DFT results

According to r2SCAN, YPd4Cu6Au2 (space group Immm) has an enthalpy of formation of -0.33 eV/atom. According to HSEsol, InSnF$_{5}$ (space group No. 15) has a computed band-gap energy of 4.27 eV.